We ran r2SCAN meta-GGA on interstitial Fe in C (space group Fd-3m) (charge +2) and found that its distance from Fe to each of its 8th through 10th closest C neighbors is 1.97 Å and its bond-stretching force constant k between Fe and its 8th through 10th closest C atoms is 11.9 eV/Å².